DFT results

rev-vdW-DF2 run on adsorbed CH3N(CH)NH2 on W(110) finished: nearest-neighbour C_ads–W_surf distance = 2.14 Å, nearest-neighbour N_ads–W_surf distance = 2.20 Å, longest C–N bond in the adsorbed species = 1.49 Å, d_N–N of the adsorbed species = 1.46 Å